{"compound": "NH₃-mediated hydrolytic cleavage of the Si–Si bond of the silicon model cluster SiHF₂-SiH₃ in water", "system": "1 M etchant, 3 more waters treated explicitly, associative channel", "method": "r2SCAN-D4/SMD//B3LYP-D4", "remark": "this method missed its lab check; the change with temperature is unreliable", "log10 of the Eyring rate constant per bond (s⁻¹) at 80 °C and 1 M etchant": 5.5}